First-principles data

Crystal	Space group	System	Theory	Remark	Result
ThHTeI	R3m	-	r2SCAN+rVV10	-	formation energy from the elements -1.26 eV per atom
m-zirconium oxide	-	hafnium-calcium pair (Hf_Zr–Ca_Zr)	DFT (r2SCAN)	the host may rearrange around Ca_Zr–Hf_Zr(0)	metastable charge-state transition level (0/-1) referenced to the VBM 0.75 eV
Be₂SnGeP₄	I4̄	aluminum substituting for beryllium (Al_Be), 2c (0, 0.5, 0.25)	r2SCAN with HSE06 band edges	further charges may be stable	charge-state transition level (+1/0) referenced to the VBM 1.59 eV; charge-state transition level (+1/0) under the CBM 0.04 eV
HgCdS2	P21/m	-	hybrid DFT (HSE06)	-	calculated monolayer band gap 2.07 eV